Computed values

At the r²SCAN ΔSCF on r²SCAN+rVV10 geometries level, a surface O atom (bonded to Si, and to C of the adsorbate; 2.3 Å below the adsorbate-free surface's top heavy atom) beside reacted C2H2 (inserted into a surface Si-O bond) on a-SiO2 (4.1 OH/nm²) (adsorption density 0.69 nm⁻²) (remark: its lab check passed, but had no case like this; one small patch, and a learned potential made the glass; the surface is metastable, as it has a lower form; other products may be lower) shows a core-level O 1s binding energy (from the vacuum level of the adsorbate-free surface, calibrated to one measured line) of 538.69 eV, a core-level O 1s binding-energy shift (relative to the substrate's own line) of 0.49 eV, an initial-state part of the O 1s shift (relative to the substrate's own line) of 0.67 eV and a final-state (screening) part of the O 1s shift (relative to the substrate's own line) of -0.18 eV.